DFT results

According to DFT (r2SCAN), Pt3Cd (Pm-3m) (-0.8% biaxial strain in the (001) plane) (remark: without LO-TO splitting) has a highest zone-center phonon of 191 cm⁻¹.
According to PET-MAD-S 1.6 (machine-learned potential), MgYZnGa (F-43m) (remark: without LO-TO splitting) has a highest zone-center phonon of 212 cm⁻¹.